ordered In₀.₇₅Ga₀.₂₅P₀.₅Sb₀.₅ (R3m), (11-20) surface plane, 4.3 Å thick film
functional: DFT (r2SCAN)
calculated band gap: 1.7 eV

Rh₃NiAl₆ (P3m1), (11-20) surface plane, 6.2 Å thick film
functional: DFT-PBEsol
calculated band gap: 0.0 eV

MgAgBi (F-43m), (110) surface plane, 11.7 Å thick film
functional: DFT-PBEsol
calculated band gap: 0.0 eV

BaSrHfS₄ (Cmmm)
functional: DFT-PBEsol
calculated band gap: 0.6 eV